Cr4AgZnTe5Se3 [Cm] was studied in PET-OMat-S (machine-learned potential), where its shear sound speed (polycrystalline) equals 1.802 km/s and its Debye temperature (elastic) equals 206.7 K. Within Stillinger-Weber (force field), ordered CdTe0.25Se0.5S0.25 [Cm] is found to have a shear sound speed (polycrystalline) of 2.289 km/s and a Debye temperature (elastic) of 248.3 K. Within MACE-MPA-0 (machine-learned potential), ordered Mn3Si0.5Ge0.5C [I-42m] is found to have a shear sound speed (polycrystalline) of 3.127 km/s and a Debye temperature (elastic) of 471.8 K. Fe2Pd3Pt3 [Fmmm] was studied in EAM (force field) (remark: not the ground state), where its shear sound speed (polycrystalline) equals 2.165 km/s and its Debye temperature (elastic) equals 302.6 K.